Al2Ti2GeO9 (space group C2/m) by GGA-PBEsol -> enthalpy of formation -2.61 eV/atom
InAl2GaAs2Sb2 (space group Cm) by N12 -> compression modulus 56 GPa
VW2(001) surface (space group I4/mmm), film 4.6 angstroms in thickness by HSE -> electronic DOS in a window of about ±0.2 eV centered on the Fermi energy 0.796 states/eV per atom
Hf8C3As2N3 (space group P-3m1), O substitutional on N (O_N) (site 1 of 2), 11.1% O doping by LDA -> electronic DOS in a window of about ±0.4 eV centered on the Fermi energy 0.234 states/eV per atom
CaTiO3 (space group R-3), (10-11) surface, 4.4 Å film by GGA-PBEsol -> E_vac − E_VBM 5.07 eV
La4As2SbP (space group P4/mmm) by MS-B86bl (remark: doubtful: it includes the strain energy of another functional's geometry) -> energy of mixing ΔE_mix (reference states: La2AsSb and La2AsP, both in space group P4/mmm) 24.29 meV per atom
HgP2 (space group P63/mmc) by MACE-MPA-0 (machine-learned potential) -> compression modulus 19 GPa
Ba2Pt4Ga3Sb (space group C222), La substituting for Ba, 1 in 6 by GGA-PBEsol -> electronic DOS in a window of about ±0.4 eV centered on the Fermi energy 0.423 states/eV per atom
Rb2AgCrCl6 (space group R-3), Br substitutional on Cl (Br_Cl), 1/18 substitution by r²SCAN -> unit-cell parameter a 7.185 Å, unit-cell edge length c 17.50 Å, ⟨d⟩ from the doped site to its 2 NNs 2.651 Å, relative change in mean atomic volume 0.972 %
V2TiO5(001) surface (space group Cmcm), film 9.7 angstroms in thickness by r²SCAN (remark: doubtful: the result may have an error that comes from the set-up or the analysis) -> maximum local spin moment 1.559 μ_B
NaBi3O4Br2 (space group Amm2), P substituting for O, 1 in 12 by LDA -> computed widest gap in the density of states around EF 0.977 eV, computed gap between the highest occupied and lowest unoccupied levels 0.000 eV
CdAt3 (space group C2), Te substituting for At (site 1 of 4), 1 in 24 by HISS -> computed gap between the highest occupied and lowest unoccupied levels 1.554 eV, M_tot per cell 1 μ_B, maximum local spin moment 0.546 μ_B
Pb2CdSeTe2(010) surface (space group Imm2), film 6.2 angstroms in thickness by r²SCAN+SOC (remark: doubtful: it includes the strain energy of another functional's geometry) -> specific surface energy 0.12 J/m2
CsH(10-10) surface (space group P63/mmc), film 18.6 angstroms in thickness by SCAN (remark: doubtful: it includes the strain energy of another functional's geometry) -> specific surface energy 0.19 J/m2
NaBiHf2O6 (space group C2/m), neutral O vacancy (V_O) (2-fold site), 30-atom supercell, elemental reference states by SevenNet-0 (machine-learned potential) -> E_f 4.84 eV
Hf3P (space group Cmcm), neutral Hf vacancy (10-fold site), 24-atom cell by rev-vdW-DF2 -> electronic DOS in a window of about ±0.4 eV centered on the Fermi energy 0.719 states/eV per atom